First-principles data

Within PBEsol, WFeIr2 in P4/mmm is found to have a lowest optical phonon at the zone centre (negative if imaginary) of 93.98 cm⁻¹.
Within PET-OMAD-S (machine-learned potential), Zn<sub>3</sub>Hg<sub>2</sub>MgSe<sub>6</sub> in Cm is found to have a lowest optical phonon at the zone centre (negative if imaginary) of 13.58 cm⁻¹.
Within SevenNet-0 (machine-learned potential), Ni<sub>2</sub>Ir<sub>3</sub>Fe in Cmmm is found to have a lowest optical phonon at the zone centre (negative if imaginary) of 103.9 cm⁻¹.
Within PET-OMAD-S (machine-learned potential), In4Al3As4Bi3 in R3m is found to have a lowest optical phonon at the zone centre (negative if imaginary) of 13.02 cm⁻¹.
Within r2SCAN, Tc<sub>2</sub>Ba<sub>6</sub>N<sub>6</sub>O in R-3 is found to have a lowest optical phonon at the zone centre (negative if imaginary) of 57.27 cm⁻¹.
Within MACE-MPA-0 (machine-learned potential), PdBa<sub>2</sub>Se in R-3m is found to have a lowest optical phonon at the zone centre (negative if imaginary) of 62.30 cm⁻¹.
Ni<sub>3</sub>CoMn<sub>6</sub> in P4mm was studied in SevenNet-l3i5 (machine-learned potential), where its lowest optical phonon at the zone centre (negative if imaginary) equals 67.12 cm⁻¹.
Within MACE-MPA-0 (machine-learned potential), MnTaNb in P3m1 is found to have a lowest optical phonon at the zone centre (negative if imaginary) of 132.6 cm⁻¹.
Au<sub>2</sub>Ta in Immm was studied in PET-OMat-S (machine-learned potential), where its lowest optical phonon at the zone centre (negative if imaginary) equals 83.00 cm⁻¹.
SnAlMo<sub>4</sub> in I422 was studied in MACE-MPA-0 (machine-learned potential), where its lowest optical phonon at the zone centre (negative if imaginary) equals 35.66 cm⁻¹.
Within SevenNet-0 (machine-learned potential), ordered Hf<sub>0.5</sub>Zr<sub>0.5</sub>IrCoIn in P-4m2 is found to have a lowest optical phonon at the zone centre (negative if imaginary) of 39.07 cm⁻¹.
AgMgCl<sub>3</sub> in R-3 was studied in PET-OMAD-S (machine-learned potential), where its lowest optical phonon at the zone centre (negative if imaginary) equals 33.39 cm⁻¹.